First-principles data

1. GaAlPSb in Pmm2, no. 25: PBE shear modulus (VRH average) 36.49 GPa, Hill Young's modulus EH 90.96 GPa